Simulation summary

When β-Ta2N(10-10) on top of rhombohedral Sb(0001) is calculated with r2SCAN+rVV10, the interface separation energy is 1.90 J m⁻², the closest atomic contact across the interface is 2.73 Å and the Φ(Ta2N) − Φ(Sb) is -0.03 eV.

When Cmcm Hf3AlN(001) on P63/mcm Sc5Ge3(10-10) is calculated with r2SCAN+rVV10, the interface separation energy is 2.63 J m⁻², the closest atomic contact across the interface is 2.44 Å and the Φ(Hf3AlN) − Φ(Sc5Ge3) is -0.71 eV.

When NiAs-type RhTe(10-10) on top of α-V2C(110) is calculated with r2SCAN+rVV10, the interface separation energy is 3.96 J m⁻², the closest atomic contact across the interface is 2.42 Å and the Φ(RhTe) − Φ(V2C) is 0.98 eV.

When F-43m BeS(100) on P-1 Ca2V2O7(100) is calculated with r2SCAN+rVV10, the interface separation energy is 1.21 J m⁻², the closest atomic contact across the interface is 1.56 Å and the interface dipole potential is 1.08 eV.

We ran r2SCAN+rVV10 on α-Pt2Si(100) on top of orthorhombic ZnSiN2(100) (remark: this method failed a lab check: work of separation) and found that its interface separation energy is 2.14 J m⁻².

We ran r2SCAN+rVV10 on cubic AlAs(100) on top of orthorhombic SrBi2Ta2O9(100) and found that its interface separation energy is 2.92 J m⁻², its closest atomic contact across the interface is 1.75 Å and its interface dipole potential is 0.65 eV.

When CuPd(110)/Ta-terminated tungsten carbide-type TaN(0001) is calculated with r2SCAN+rVV10, the work of interfacial separation per unit area is 5.04 J m⁻², the work of adhesion (capped at twice the metal surface energy) is 3.90 J m⁻², the contact angle is 0 deg and the interface spacing is 2.24 Å.

We ran r2SCAN+rVV10 on R-3 La4Ti3O12(0001) on P63/mmc MoS2(0001) and found that its interface separation energy is 0.50 J m⁻², its closest atomic contact across the interface is 3.18 Å and its interface dipole potential is -0.35 eV.